compound & symmetry & system & method & remark & result \\
\hline
CaAu3HgBi & R3m & - & DFT-r2SCAN & - & magnetization M 0.00 μ_B/atom \\
Sc5HfIr12Al6 & P-3m1 & - & DFT-r2SCAN & - & ΔEf -1.08 eV per atom \\
LuNi7O12 & Im-3 & - & DFT-r2SCAN & - & V/N 9.1 Å3/atom \\
orthorhombic MoO2F & Imma & - & DFT-r2SCAN & - & mass density 4.27 g/cm^3; formation energy ΔEcp relative to the most competing phases -33 meV atom⁻¹; atomization energy per atom 5.41 eV per atom; electronic density of states at the Fermi level N(EF) 0.28 per eV per atom \\
triclinic C17H50Br & P1 & - & DFT-r2SCAN & - & photon-energy span of the optically clear window above the lowest-lying plasmon mode 7.30 eV; width of the photon-energy range with indefinite permittivity 0.95 eV; CIE 1976 a,b chroma 43; lightness L* 46; a* 8; b* 42 \\
monoclinic molybdic anhydride & Pc & (012)-oriented surface & DFT-r2SCAN & - & surface energy σ 0.29 J/m2 \\
hexagonal germanium(IV) oxide & P-62c & - & DFT-HSE06 & - & magnetization M 0.00 μ_B/atom \\
rhombohedral W6Cs2Br3Cl11 & R3 & - & DFT-r2SCAN & - & magnetization M 0.00 μ_B/atom \\
triclinic Sm2Hg2W3O16S & P1 & - & DFT-HSE06 & 4f levels left out & calculated smallest valence-to-conduction band separation at the same k-point 4.20 eV; calculated Eg^SOC 4.07 eV \\
orthorhombic disodium tetrafluoroberyllate & Ama2 & - & r2SCAN, of the electrons alone, at long wavelengths & - & linear birefringence 0.004; n 1.341 \\
orthorhombic BaGeO2 & Cmcm & gap: HSE06, wavelength: 589, thickness: 500 & an independent-particle absorption spectrum (r2SCAN, shifted to HSE06's gap) & - & calculated optical absorption edge minus bandgap 0.03 eV; 589 nm birefringence 0.171 \\
cubic In6ZnAs4Se4 & F-43m & - & r2SCAN+rVV10 & - & incompressibility 49 GPa \\
zircon gadolinium orthovanadate & - & - & HSE06 with independent particles, at long wavelengths & - & Δn(ω→0) (IPA on HSE06 bands) 0.152; zero-frequency refractive index n(0) from HSE06 bands in the IPA 1.99 \\
monoclinic CoNiSi (cobalt nickel silicide) & C2/m & (101)-oriented surface & DFT-r2SCAN & perhaps lowered by a distortion & surface energy σ 2.09 J/m2 \\
orthorhombic indium monochloride & Cmcm & (131)-oriented surface & DFT-r2SCAN & perhaps lowered by a distortion & surface energy σ 0.11 J/m2 \\
tetragonal TlLaMo2O8 (thallium lanthanum molybdenum oxide) & I-4 & - & DFT-r2SCAN & - & V/N 15.4 Å3/atom \\
CuPt-ordered InGaSb2 & R3m & - & r2SCAN+rVV10 & - & modulus of rigidity 27 GPa; Young's modulus (Y) 68 GPa \\
rhombohedral CaGa2As2 (calcium gallium arsenide) & R-3m & - & r2SCAN+rVV10 & - & V/N 22.6 Å3/atom \\
rhombohedral TlPb2As2 (thallium lead arsenide) & R-3m & - & rev-vdW-DF2 & - & ΔEf 0.06 eV per atom \\
Pu2C3-type dithorium tricarbide & - & - & DFT-r2SCAN & - & V/N 15.7 Å3/atom \\
monoclinic Na3Ca4N9F8 & C2/m & - & r2SCANh & - & calculated smallest valence-to-conduction band separation at the same k-point 5.61 eV; mass density 2.49 g/cm^3; formation energy ΔEcp relative to the most competing phases 46 meV atom⁻¹ \\
monoclinic CsAlTe2 (cesium aluminum telluride) & C2/c & - & DFT-r2SCAN & - & modulus of rigidity 9 GPa; Young's modulus (Y) 24 GPa \\
triclinic Ti2PoO6 & P-1 & - & r2SCANh & - & V/N 12.3 Å3/atom \\
HfZrIr2Sb2 & P-4m2 & (201) surface & DFT-r2SCAN & may be polar & surface energy σ 1.91 J/m2 \\